GaInSb$_2$ (space group #156) / PBEsol+D3(BJ) / softest optical mode frequency at q = 0 (negative if unstable): 28.53 cm^-1
Al$_4$TeSe$_2$S (space group #156) / r²SCAN+D3(BJ) / softest optical mode frequency at q = 0 (negative if unstable): 21.98 cm^-1
Al$_3$P$_2$As (space group #156) / PET-OMAD-S (machine-learned potential) / softest optical mode frequency at q = 0 (negative if unstable): 70.94 cm^-1
CrReO$_4$ (space group #71) / MACE-MPA-0 (machine-learned potential) / softest optical mode frequency at q = 0 (negative if unstable): 121.5 cm^-1
AlBNAs (space group R3m) / DFT (LDA) / softest optical mode frequency at q = 0 (negative if unstable): 156.3 cm^-1
NbTaP$_2$ (space group #44), +1% equibiaxial strain in (010) / PET-OMat-S (machine-learned potential) / softest optical mode frequency at q = 0 (negative if unstable): 152.8 cm^-1
BaSr2Hf3O9 (space group P4/mmm) / SevenNet-l3i5 (machine-learned potential) / softest optical mode frequency at q = 0 (negative if unstable): 19.62 cm^-1
BaK$_2$GeO$_4$ (space group #82) / SevenNet-0 (machine-learned potential) / softest optical mode frequency at q = 0 (negative if unstable): 55.56 cm^-1